Formula; Symmetry; Functional; Computed energy gap [eV]
PtCOCl2; P2_1/c; r²SCAN+D4; 2.31